Calculated properties

When splitting of AlH$_{2}$(N(CH$_{3}$)$_{2}$)* into AlH$_{2}$* and N(CH$_{3}$)$_{2}$* on the Al/Rh termination of RhAl(110) is calculated with RPBE//rev-vdW-DF2, the forward barrier E$_{a}$,fwd, referenced to the adsorbed reactant is 1.37 eV and the transition-state energy relative to the gas-phase reactant is -1.16 eV.

When detachment of PF$_{3}$ from surface-bound Rh(PF$_{3}$), with both PF$_{3}$ and Rh staying adsorbed, on Rh(111) is calculated with rev-vdW-DF2 (remark: this method missed its lab check), the forward barrier E$_{a}$,fwd, referenced to the adsorbed reactant is 0.14 eV.

We ran rev-vdW-DF2 on the reaction Ti(CH3)2(Cp)* → Ti(CH3)(Cp)* + CH3* on Si-terminated C49-TiSi2(021) (axes a < c < b) (remark: this method missed its lab check) and found that its forward barrier E$_{a}$,fwd, referenced to the adsorbed reactant is 0.60 eV.

When the reaction cyclo[C(CH3)(O)CHCHCHCH]* → (MeCp)* + O* on Ir(211) is calculated with optB88-vdW//rev-vdW-DF2 (remark: the same calculation in rev-vdW-DF2 missed its lab check), the forward barrier E$_{a}$,fwd, referenced to the adsorbed reactant is 1.07 eV.

We ran RPBE//rev-vdW-DF2 on the reaction AlBrI2* → AlI2* + Br* on Al-terminated Al3Ti(110) and found that its forward barrier E$_{a}$,fwd, referenced to the adsorbed reactant is 0.08 eV and its transition-state energy relative to the gas-phase reactant is -1.26 eV.

When the elementary step CCCC* + * → CCC* + C* on Mo(321) is calculated with optB88-vdW//rev-vdW-DF2 (remark: the same calculation in rev-vdW-DF2 missed its lab check; the saddle has no imaginary mode on a rigid slab), the forward barrier E$_{a}$,fwd, referenced to the adsorbed reactant is 0.94 eV.

We ran r²SCAN+rVV10//rev-vdW-DF2 on transfer of one H atom from adsorbed cyclo[CH$_{2}$CH$_{2}$CH$_{2}$CH$_{2}$CH$_{2}$] to the surface, giving cyclo[CH$_{2}$CH$_{2}$CH$_{2}$CH$_{2}$CH]*, on the silicon-terminated (110) facet of Mo$_{3}$Si (remark: the same calculation in rev-vdW-DF2 missed its lab check; the barrier may be too low, as DFT didn't follow the whole path) and found that its forward barrier E$_{a}$,fwd, referenced to the adsorbed reactant is 1.13 eV and its transition-state energy relative to the gas-phase reactant is 0.61 eV.

We ran RPBE//rev-vdW-DF2 on the reaction AlCpI* → AlI* + (Cp)* on Al-terminated θ-CuAl2(001) and found that its forward barrier E$_{a}$,fwd, referenced to the adsorbed reactant is 0.43 eV.

When CH$_{2}$(a) → CH(a) + H(a) on the Si-terminated (111) face of NiSi$_{2}$ is calculated with rev-vdW-DF2 (remark: this method missed its lab check), the forward barrier E$_{a}$,fwd, referenced to the adsorbed reactant is 1.53 eV.

We ran r²SCAN+rVV10//rev-vdW-DF2 on the reaction Hdmap* → dmap* + H* on Ni/Si-terminated NiSi(010) (axes b < a < c) (Hdmap: 1-dimethylamino-2-propanol, dmap: 1-dimethylamino-2-propoxide) (remark: the same calculation in rev-vdW-DF2 missed its lab check) and found that its forward barrier E$_{a}$,fwd, referenced to the adsorbed reactant is 0.01 eV and its transition-state energy relative to the gas-phase reactant is -1.65 eV.

We ran optB88-vdW//rev-vdW-DF2 on the reaction W((CH3)3CN)(N(CH3)2)2* → W((CH3)3CN)(N(CH3)2)* + N(CH3)2* on Si-terminated tetragonal WSi2(112) (remark: the same calculation in rev-vdW-DF2 missed its lab check; the barrier may be too low, as DFT didn't follow the whole path) and found that its forward barrier E$_{a}$,fwd, referenced to the adsorbed reactant is 0.13 eV.

When CH$_{2}$CHCCH* dissociation to CH$_{2}$CHCC* + H* at the (111) surface of copper is calculated with r²SCAN+rVV10//rev-vdW-DF2 (remark: the same calculation in rev-vdW-DF2 missed its lab check), the forward barrier E$_{a}$,fwd, referenced to the adsorbed reactant is 1.62 eV and the transition-state energy relative to the gas-phase reactant is -0.27 eV.

When CH$_{3}$C(N)NH$_{2}$* dissociation to CH$_{3}$C(N)NH* + H* at the (0001) surface of cobalt is calculated with optB88-vdW//rev-vdW-DF2 (remark: the same calculation in rev-vdW-DF2 missed its lab check), the forward barrier E$_{a}$,fwd, referenced to the adsorbed reactant is 1.09 eV.

When the reaction cyclo[C(CH(CH3)2)CHCHC(CH2)CHCH]* → cyclo[C(C(CH3)2)CHCHC(CH2)CHCH]* + H* on Ru(0001) is calculated with rev-vdW-DF2 (remark: this method missed its lab check), the forward barrier E$_{a}$,fwd, referenced to the adsorbed reactant is 0.48 eV.

When Cl transfer from adsorbed cyclo[CH(SiCl$_{2}$)CHCHCHCH] to the Si-terminated RhSi(011) surface (MnP type, indexed with b < a < c) to form adsorbed cyclo[CH(SiCl)CHCHCHCH] is calculated with rev-vdW-DF2 (remark: this method missed its lab check), the forward barrier E$_{a}$,fwd, referenced to the adsorbed reactant is 0.41 eV.

We ran r²SCAN+rVV10//rev-vdW-DF2 on C$_{2}$H$_{5}$(a) → CH$_{3}$(a) + CH$_{2}$(a), TiN(100), N/Ti termination (remark: the same calculation in rev-vdW-DF2 missed its lab check) and found that its forward barrier E$_{a}$,fwd, referenced to the adsorbed reactant is 2.61 eV.